Simulation summary

When intermetallic La$_2$Ir$_2$Al (Cmce, orthorhombic) is calculated with DFT-r2SCAN, the 450 nm reflectance is 52 %, the 550 nm reflectance is 49 %, the 633 nm reflectance is 49 % and the 650 nm reflectance is 50 %.
When intermetallic Ta$_2$Rh$_5$Ga (Pbam, orthorhombic) is calculated with DFT-r2SCAN, the optical dielectric constant (real part, 633 nm) is 20 and the imaginary dielectric function ε$_2$(633 nm) is 27.